First-principles data

With SevenNet-0 (machine-learned potential), we obtain for trigonal Ni₄Co₅Rh in P3m1 a modulus of rigidity (Hill average) of 67.60 GPa, an E_Hill of 183.3 GPa, an elastic stiffness coefficient c11 of 312.1 GPa, an elastic stiffness coefficient c12 of 194.7 GPa, an elastic stiffness coefficient c13 of 132.2 GPa and an elastic stiffness coefficient c33 of 367.5 GPa.
Calculations on β-TaNO in P21/c (at 20 GPa) with HSE06+BSE yield a n_BSE(589 nm) of 2.942.
With WC, we obtain for Cs2GeClBr3 in Immm (-1% biaxial strain in the (001) plane) a calculated smallest valence-to-conduction band gap at the same k-point of 1.297 eV.
With TASK, we obtain for rhombohedral WLi₃O₃H₃ in R3 (remark: doubtful) an effective mass of electrons of 5.27 m_e.